The reaction O-V(NMe2)3* → O-V(NMe2)(NMeCH2)* + HNMe2 (hydrogen transfer between ligands; following O-H* + V(NMe2)4 → O-V(NMe2)3* + HNMe2; the grafted V is bonded to one O of the surface) on α-cristobalite SiO2(101) with 4.9 single silanols per nm² (1.63 nm² cell) was studied in transition-state theory on HSE06-D3(BJ)//r²SCAN+rVV10 (remark: not checked against measurements; the reference surface isn't in its lowest form), where its log10 of the rate constant of crossing the barrier in s⁻¹ (from the start of the path, 100 °C) equals -8.7, its log10 of the rate constant of crossing the barrier in s⁻¹ (from the start of the path, 200 °C) equals -4.2, its log10 of the rate constant of crossing the barrier in s⁻¹ (from the start of the path, 300 °C) equals -1.3 and its log10 of the rate constant of crossing the barrier in s⁻¹ (from the start of the path, 400 °C) equals 0.8.